Calculated properties

La on Ca's site next to Na on Ca's site in CaF2 [Fm-3m] (charge 0, atom: Na with 8 F at 2.35 to 2.51 Å, part of the defect) was studied in PBEsol ΔSCF on r²SCAN geometries (remark: such values missed their lab check, which had only other elements), where its core-level Na 1s binding-energy shift (relative to Na on Ca's site at charge -1) equals 0.54 eV.